formula; case; functional; remark; result
Ti on Hf's site in a stack of amorphous HfO2 and amorphous SiO2 between TiN(001) electrodes with 1.7 more O per nm²; 11.4 Å from the electrode's outer plane at interface 1 (with the amorphous HfO2) and 0.8 Å from the boundary between the oxides, in the amorphous HfO2, at a site bonded to 6 O, 8.6×10¹³ per cm²; HSE06; one site in one model; "defect-induced gain in Bader electrons of the electrode -0.53; shortest bond length of the Ti atom, to O 1.840 angstrom; Bader charge of the Ti atom 2.08 e"
Ti on Al's site in a stack of amorphous Al2O3 between Ru(0001) electrodes; 2.3 Å from the electrode's outer plane at interface 1, at a site bonded to 3 O + 2 Ru, 10.5×10¹³ per cm²; HSE06; "one site in one model; run without spin"; "defect-induced gain in Bader electrons of the electrode 0.13; Bader charge of the Ti atom 1.95 e"
Y on Hf's site in a stack of monoclinic HfO2(010) between TiN(001) electrodes with 3.7 more O per nm²; 2.8 Å from the electrode's outer plane at interface 1, at a site bonded to 6 O, 9.4×10¹³ per cm²; PBEsol; one site in one model; "defect-induced gain in Bader electrons of the electrode -0.25; Bader charge of the Y atom 2.17 e"
O interstitial in an amorphous Al2O3 stack between TiN(001) electrodes with 5.2 nm⁻² excess O; 3.6 Å from the outermost electrode plane at interface 1, in a-Al2O3, 8.6×10¹³ cm⁻²; HSE06; "one site in one model; includes another atom's leaving its site"; "defect-induced gain in Bader electrons of the electrode -0.78; shortest bond length of the O atom, to Al 1.790 angstrom; Bader charge of the O atom -1.70 e"
Sr_Al in an amorphous-Al2O3 stack between Mo(110) electrodes carrying 6.2×10¹⁴ additional O per cm²; 2.4 Å from the electrode's outer plane at interface 1, at a site bonded to 5 O, 8.9×10¹³ per cm²; HSE06; one site in one model; "defect-induced gain in Bader electrons of the electrode -0.38; Bader charge of the Sr atom 1.52 e"